Calculated properties

With DFT-HSE06, we obtain for the (11-20) surface plane of hexagonal magnesia (MgO) (P6_3mc, #186) (thickness t = 8.1 Å) an ionization energy of 6.50 eV. Measurements on MgO (Fm-3m) find an ionisation energy of 9.1 eV (UPS). Calculations on hexagonal Y10Ga3As3 (P-62m, #189) with DFT-r2SCAN yield a DOS near E_F (about ±0.4 eV) of 0.604 states/eV per atom.